DFT results

Crystal	Space group	System	Method	Remark	Result
HfO2	Pca21	Al on Hf's site next to a vacancy of O, charge 0, spin 1/2, on the O site with 4 Hf at a mean 2.18 Å, about C1 symmetry, nucleus: O with 4 Hf at 2.12 to 2.32 Å, 4.12 Å from the atom with the most spin	PBEsol on HSE06 geometries	the electron may be partly the host's own; the sign means little, as η is near 1	eQV_zz/h at the ¹⁷O nucleus -1.09 MHz
baddeleyite (zirconium oxide)	-	Te substituting for O, charge +1, spin 1/2, on the O site with 3 Zr at a mean 2.09 Å, about C1 symmetry, nucleus: O with 4 Zr at 2.09 to 2.38 Å, 2.87 Å from the atom with the most spin	r2SCAN on HSE06 geometries	this charge is never the stable one	eQV_zz/h at the ¹⁷O nucleus -1.09 MHz; local spin population from Voronoi analysis 0.014 electrons
corundum (aluminium oxide)	-	Ca substituting for Al, charge 0, spin 1/2, about C1 symmetry, nucleus: O with 3 Al at 1.86 to 1.96 Å, 1 O at 2.12 Å and 1 Ca at 2.15 Å, with the most spin	r2SCAN on HSE06 geometries	-	eQV_zz/h at the ¹⁷O nucleus -6.27 MHz; local spin population from Voronoi analysis 0.427 electrons
MgO	Fm-3m	vanadium (V, which isn't a vacancy) on Mg's site, charge +1, spin 1, about D4h symmetry, nucleus: O with 1 V at 2.02 Å and 5 Mg at 2.13 to 2.21 Å, 2.02 Å from the atom with the most spin, mean of 4 alike	r2SCAN on HSE06 geometries	the sign means little, as η is near 1	eQV_zz/h at the ¹⁷O nucleus -1.27 MHz